Task: estimate the r2SCAN meta-GGA result for V6PtAu [Pm-3, No. 200].
Answer: formation energy -0.30 eV/atom

Task: estimate the r²SCAN+rVV10 shifted to the HSE06 gap result for FrTiTe2 [C2/c, No. 15].
Answer: zero-frequency electronic refractive index 2.32, ε_inf 5.36, refractive index at 589 nm 2.60, birefringence Δn at long wavelengths 0.370, optical anisotropy Δn (589 nm) 0.698 and direct absorption onset at α = 1 μm⁻¹ 2.28 eV

Q: What does r²SCAN+U give for CoSb2O6 (cobalt antimonate) [P321, No. 150]?
A: The formation energy is -1.56 eV/atom.

Task: estimate the r²SCAN+U result for Na2TlNpBr6 [R3, No. 146].
Answer: formation energy -1.69 eV/atom

Task: estimate the r2SCAN meta-GGA result for SrRu(BO3)2 [R-3, No. 148].
Answer: mean Sr Bader volume 16.8 Å3, mean Ru Bader volume 10.7 Å3, mean B Bader volume 1.6 Å3 and mean O Bader volume 14.0 Å3

Q: What does r2SCAN meta-GGA give for CaMg2Rh2 [P4/mbm, No. 127]?
A: The mean Ca Bader volume is 13.9 Å3, the mean Mg Bader volume is 6.2 Å3 and the mean Rh Bader volume is 31.6 Å3.

Q: What does r2SCAN meta-GGA give for TiW3P4 [Pm, No. 6]?
A: The shear modulus is 117 GPa, the E is 291 GPa, the Poisson coefficient is 0.24, the volumetric mass density is 10.2 g/cm^3, the hydrostatic bulk modulus is 180 GPa and the universal anisotropic index is 0.80.

Q: What does r²SCAN+U give for La2CoPtO6 [R-3, No. 148]?
A: The average partial charge on lanthanum by Bader partitioning is 2.16 e, the average partial charge on cobalt by Bader partitioning is 1.43 e, the average partial charge on platinum by Bader partitioning is 1.52 e and the average partial charge on oxygen by Bader partitioning is -1.21 e.

Q: What does r2SCAN meta-GGA give for Ru-99 Mossbauer data on YRuB [P-6m2, No. 187]?
A: The Ru Mössbauer shift δ (w.r.t. Ru metal) is 0.23 mm/s, the Mössbauer quadrupole coupling of ruthenium is -0.10 mm/s, the principal EFG component Vzz at the Ru site is -1.26 ×10²¹ V/m² and the EFG asymmetry parameter η at the Ru site is 0.00.

Task: estimate the r2SCAN meta-GGA result for V4W5 [C2/m, No. 12].
Answer: DOS at EF with SOC 0.67 per eV per atom and binding energy per atom relative to free atoms (SOC included) 6.36 eV/atom

Q: What does r2SCAN meta-GGA give for BaPt2Zn5 [Immm, No. 71]?
A: The C_abs/V of a small sphere in water (400–700 nm) is 30 μm²/μm³ and the C_abs/V of a small sphere in water (700–1350 nm) is 4.9 μm²/μm³.

Q: What does r2SCAN meta-GGA give for Co5NiPt4 [Pmmm, No. 47]?
A: The density of electronic states at εF is 0.65 per eV per atom.

Task: estimate the r2SCAN meta-GGA result for Chevrel phase InMo6Se8.
Answer: interband ε2 averaged over 800–2500 nm 9.1

Q: What does r²SCAN+U give for FeTiF6 [Immm, No. 71]?
A: The shortest Ti–F bond length is 1.87 Å and the shortest Fe–F bond length is 2.04 Å.

Q: What does r2SCAN meta-GGA give for CaPd2Au10 [Fmmm, No. 69]?
A: The real dielectric function ε1(633 nm) is -6.9 and the imaginary part of the dielectric function at 633 nm is 15.

Task: estimate the r2SCAN meta-GGA result for Ba2Au2Sn [C2/c, No. 15].
Answer: Ba 5d partial density of states at the Fermi level per eV per Ba atom 0.22, Au 5d partial density of states at the Fermi level per eV per Au atom 0.035, Sn 5s partial density of states at the Fermi level per eV per Sn atom 0.019 and Sn 5p partial density of states at the Fermi level per eV per Sn atom 0.23